First-principles data

According to transition-state theory on rev-vdW-DF2//r2SCAN+rVV10, the reaction Si2H6 → SiH3* + SiH3* (dissociative adsorption) on bare monoclinic HfO2(-111) (1.31 nm² cell) (remark: r2SCAN+rVV10 missed its lab check on barriers; a barrierless path may exist; a higher saddle may lie on the way) has a log10(kf/s⁻¹) at 300 °C starting from the adsorbed pre-reaction complex of 9.6 and a log10(kf/s⁻¹) at 400 °C starting from the adsorbed pre-reaction complex of 10.3.
According to transition-state theory on RPBE//r2SCAN+rVV10, the reaction SiH3* → SiH2* + H* (decomposition of an adsorbed fragment; the group's H moves to a surface Si atom that is three or more bonds from its site, and its Si atom bonds to a surface Si atom that is two bonds from its site) at the two atoms of one dimer (Si-SiH3 and Si-H) on Si(001) 2×1 surface without co-adsorbates (2.36 nm² cell) (remark: r2SCAN+rVV10 missed its lab check on barriers; a bare dimer is flat rather than buckled in some state; a spin crossing wasn't calculated) has a log10(k/s⁻¹) at 400 °C of 4.5, a log10(k/s⁻¹) at 600 °C of 6.3 and a log10(k/s⁻¹) at 800 °C of 7.5.
At the transition-state theory on rev-vdW-DF2//r2SCAN+rVV10 level, the etch step *TaCl2 + *Cl → TaCl3(g) (the Ta is an adatom, and takes Cl from the terrace) on Ta(110) with a terrace Cl coverage of 4.9 nm⁻² (1.23 nm² cell) (remark: not checked against measurements; a higher saddle may lie on the way; the products lie above the transition state) shows a log10(k/s⁻¹) for barrier crossing at 25 °C of 4.9, a log10(k/s⁻¹) for barrier crossing at 250 °C of 8.1 and a log10(k/s⁻¹) for barrier crossing at 600 °C of 9.8.
According to transition-state theory on rev-vdW-DF2//r2SCAN+rVV10, the reaction N2H4 → NHNH2* + H* (dissociative adsorption) on Cu(111) surface, no adsorbates or surface termination groups (0.88 nm² cell) (remark: r2SCAN+rVV10 missed its lab check on barriers) has a lg(k/s⁻¹), adsorbed state → TS, at 300 °C of 3.9 and a lg(k/s⁻¹), adsorbed state → TS, at 400 °C of 5.3.